First-principles data

| Crystal | Case | Functional | Remark | avg. NN bond length at the Se atom [Å] | Shortest Se nearest-neighbor distance [Å] | Longest first-neighbour distance around the selenium atom [Å] | Se off-centering distance [Å] | mag. moment/dopant [μ_B] | Mean nearest-neighbour distance at the substitution site in the pristine host [Å] |
|---|---|---|---|---|---|---|---|---|---|
| AlN:Se (P6₃mc) with [Se] = 6.7×10²⁰ cm⁻³ (1.39% of N sites) | periodic array of neutral dopants, at the undoped r2SCAN lattice, site symmetry m | r2SCAN | not checked against measurements | 2.311 | 2.280 | 2.357 | 0.11 | 1 | 1.891 |